DFT results

Task: estimate the PET-OMat-S (machine-learned potential) result for a sheet of WSe2.
Answer: energy of formation -0.56 eV per atom

Task: estimate the PBE result for CGe2Si (Cm).
Answer: energy of formation 0.48 eV per atom

Q: What does LDA give for Pb2ZrSnO6 (R3m)?
A: The energy of formation is -2.31 eV per atom.

Task: estimate the r²SCAN result for BaPbZr2O6 (Pmm2) (remark: doubtful: it includes the strain energy of another functional's geometry).
Answer: energy of formation -3.19 eV per atom

Q: What does PET-MAD-S 1.6 (machine-learned potential) give for In2Pb (Fm-3m)?
A: The energy of formation is 0.10 eV per atom.

Task: estimate the PET-OMAD-S (machine-learned potential) result for HfS4Sn (C2/c).
Answer: energy of formation -0.86 eV per atom

Q: What does PBE give for FeNi (C2/m)?
A: The energy of formation is -0.01 eV per atom.

Task: estimate the PBE result for Al2C3Zr5 (R-3m) (remark: doubtful: it includes the strain energy of another functional's geometry).
Answer: energy of formation -0.76 eV per atom

Q: What does LDA give for Pb5Ge11 (P3m1)?
A: The energy of formation is 0.20 eV per atom.

Task: estimate the SevenNet-0 (machine-learned potential) result for TaNb2C3 (C2/m) (C2/m order with 39% unlike pairs).
Answer: energy of formation -0.47 eV per atom

Q: What does PBEsol give for LaNi2ZnSi (I4mm)?
A: The energy of formation is -0.54 eV per atom.

Task: estimate the SCAN result for BiCo4In (P-6m2) (remark: doubtful: it includes the strain energy of another functional's geometry).
Answer: energy of formation 0.52 eV per atom

Task: estimate the PBE result for GeSiTiV (Pmm2) (remark: doubtful: it includes the strain energy of another functional's geometry).
Answer: energy of formation -0.34 eV per atom

Q: What does rSCAN give for CdMgSe2 (I-42d) (remark: doubtful: it includes the strain energy of another functional's geometry)?
A: The energy of formation is -1.11 eV per atom.

Task: estimate the PET-OMat-S (machine-learned potential) result for IrNi3Si4 (Pm).
Answer: energy of formation -0.53 eV per atom

Q: What does PBEsol give for Al2GaP3 (P3m1) (remark: doubtful: it includes the strain energy of another functional's geometry)?
A: The energy of formation is -0.51 eV per atom.

Task: estimate the PET-MAD-S 1.6 (machine-learned potential) result for B6Y (Pm-3m).
Answer: energy of formation -0.48 eV per atom

Task: estimate the PET-OMAD-S (machine-learned potential) result for Ge9Pb (C2).
Answer: energy of formation 0.18 eV per atom

Task: estimate the PBEsol result for AlAsMn2Sc (I4mm) (ferromagnetically ordered).
Answer: energy of formation -0.39 eV per atom

Q: What does PBE+U give for NaV4O8 (C2/m)?
A: The energy of formation is -2.40 eV per atom.

When CaF2 (Fm-3m) is measured, the formation enthalpy is -1228 kJ/mol, or -4.2425 eV/atom (298 K).
Task: estimate the SCAN result for CaF2 (Pmc21) (remark: doubtful: it includes the strain energy of another functional's geometry).
Answer: energy of formation -4.03 eV per atom

Q: What does revPBE give for CaPbTe2 (P4/mmm)?
A: The energy of formation is -1.03 eV per atom.

Task: estimate the LDA result for Ag6CTe (P-6m2).
Answer: energy of formation 0.80 eV per atom

Task: estimate the LDA result for NVW (Cm).
Answer: energy of formation -0.84 eV per atom